Q: What does r²SCAN give for Al2InAsSb2 [Cm, no. 8] (remark: doubtful)?
A: The hole effective mass mh* harmonically averaged over directions is 0.173 mₑ.

Q: What does r²SCAN give for NbLuSr2O6 [C2/m, no. 12] (on the lattice of Sr2LaNbO6) (remark: doubtful)?
A: The hole effective mass mh* harmonically averaged over directions is 2.060 mₑ.

Q: What does mBEEF give for Sn3Cd3S4Se2 [C2/m, no. 12]?
A: The hole effective mass mh* harmonically averaged over directions is 0.440 mₑ.

Task: estimate the r²SCAN result for BaCaSn2O6 [P4/mmm] (remark: doubtful).
Answer: hole effective mass mh* harmonically averaged over directions 1.715 mₑ

Task: estimate the r²SCAN result for CuLu3SiSe7 [P6_3, no. 173] (on the lattice of La3CuSiSe7).
Answer: hole effective mass mh* harmonically averaged over directions 1.079 mₑ

Task: estimate the PBEsol result for Cd3BeS4 [I-42m, no. 121].
Answer: hole effective mass mh* harmonically averaged over directions 0.368 mₑ

Q: What does HSE06 give for SrCaZr3O8 [Cm] (remark: doubtful)?
A: The hole effective mass mh* harmonically averaged over directions is 2.057 mₑ.

Q: What does N12 give for ZnNa2SiS4 [Pc, no. 7] (on the lattice of Ag2ZnSiS4) (remark: doubtful)?
A: The hole effective mass mh* harmonically averaged over directions is 3.096 mₑ.

Task: estimate the SCAN+rVV10 result for TiAlAgSe4 [I-4, no. 82].
Answer: hole effective mass mh* harmonically averaged over directions 1.135 mₑ

Q: What does r²SCAN give for Pb4SSeTe2 [Imma]?
A: The hole effective mass mh* harmonically averaged over directions is 0.132 mₑ.

Task: estimate the LDA result for BaVAsO6 [P312].
Answer: hole effective mass mh* harmonically averaged over directions 1.780 mₑ

Task: estimate the r²SCAN result for Zr2SrBaO6 [Imm2, no. 44] (+2% uniaxial strain along [100]) (remark: doubtful).
Answer: hole effective mass mh* harmonically averaged over directions 2.404 mₑ

Task: estimate the PBEsol result for MgCd2Zn2O5 [P1] (-1% biaxial strain in the (001) plane) (remark: doubtful: it relaxed to a cell whose proportions differ from the given one's by over 8%).
Answer: hole effective mass mh* harmonically averaged over directions 0.363 mₑ, total energy per atom referenced to zero strain 0.639 meV per atom and average in-plane stress (tensile positive) -0.826 GPa

Task: estimate the HSE06+D3(BJ) result for C18H8N4O2 [C2/m] (+2% uniaxial strain along [100]) (remark: doubtful).
Answer: hole effective mass mh* harmonically averaged over directions 1.891 mₑ

Q: What does SOGGA give for C22H24S2 [P-1, no. 2] (at 1.5 GPa) (remark: doubtful)?
A: The hole effective mass mh* harmonically averaged over directions is 2.613 mₑ.

Task: estimate the HLE17 result for H2Ca2O3 [P-3m1, no. 164] (-0.8% uniaxial strain along [11-20]) (remark: doubtful).
Answer: hole effective mass mh* harmonically averaged over directions 2.075 mₑ